Calculated properties

* titanium vanadium carbide (TiV3C4) [No. 166], (01-18) face: r2SCAN surface energy σ 1.45 J m⁻²
* CaGe2O5 [No. 2]: the Bethe-Salpeter equation (on r²SCAN's bands, from G0W0's gap) calculated first bright exciton energy (based on the G0W0 gap) 5.54 eV
* platinum silver hydride (Pt2Ag5H4) [No. 123]: r²SCAN+D4 formation energy per atom 0.00 eV atom⁻¹
* niobium tungsten sulfide (Nb3W2S10) [No. 164]: r2SCAN average interband ε_2 from 800 to 2500 nm 7.9, mean absorption cross section per unit volume of a small sphere in water at wavelengths from 700 to 1350 nm 8.6 μm² per μm³, mean absorption cross section per unit volume of a small sphere in water at wavelengths from 400 to 700 nm 9.6 μm² per μm³
* SrMgZnTeO6 [No. 147], temperature: 300: Boltzmann equation in PET-MAD, on a structure that the potential relaxed and DFT didn't relative coherence contribution to the lattice thermal conductivity at 300 K (BTE, machine-learned potential) 11.79 %, proportion of heat-carrying phonon scattering due to 4-phonon interactions at 300 K (Peierls-Boltzmann equation, machine-learning force field) 10.0 %, cutoff MFP giving half of the total lattice thermal conductivity at 300 K by the BTE with a machine-learned force field 17.9 nm, MLIP lattice thermal conductivity in the a direction at 300 K from the phonon BTE 3.68 W/m-K, BTE-calculated LTC along the b axis at 300 K using a machine-learning force field (MLFF) 3.68 W/m-K, c-axis lattice thermal conductivity at 300 K from the Boltzmann transport equation with a machine-learned potential 2.10 W/m-K
* lithium fluoride [No. 194]: r2SCAN formation energy per atom -3.15 eV atom⁻¹ [experiment: LiF (Fm-3m): formation enthalpy -611.7 kJ/mol (298 K)]
* Cu6Sn4Si6P12S [No. 217]: r²SCAN, harmonic lowest zone-center optical phonon frequency from r2SCAN (imaginary modes shown as negative) 52 cm-1, highest q = 0 phonon frequency from the analytic part of the r2SCAN dynamical matrix 479 cm-1, lowest wavenumber of the cell-doubling phonons calculated with r2SCAN (negative if imaginary) 33 cm-1, phonon ω_min (r2SCAN, negative if imaginary, else 0) 0 cm-1, maximum phonon frequency (r2SCAN) 491 cm-1, r²SCAN mean phonon frequency 246 cm-1
* Mg-Al compound MgAl2 [No. 227]: r2SCAN bulk modulus K 69 GPa
* lutetium bismuth molybdenum oxide (Lu3BiMo2O12) [No. 13], (013) face: r²SCAN+U VBM depth below vacuum 6.00 eV
* BaSrScGaO5 [No. 5]: r2SCAN bulk modulus K 117 GPa
* BeB2O4 [R-3]: HSE06 calculated E_gap 9.61 eV
* lithium zirconium nitride (Li2Zr4N5) [No. 164]: r2SCAN modulus of elasticity in shear 140 GPa, modulus of elasticity 339 GPa
* Ge(BO3)Cl [P213]: HSE06 total magnetic moment per atom 0.00 Bohr magnetons per atom
* promethium bismuth iodide (Pm2BiI2) [No. 166]: rev-vdW-DF2 formation energy per atom -1.22 eV atom⁻¹
* Zn10Ni3O16 [C2/m], (310) surface, no spin: r2SCAN surface energy σ 1.09 J m⁻²
* zirconium nitride (Zr2N) [No. 136], (301) face: PBEsol surface energy σ 2.32 J m⁻²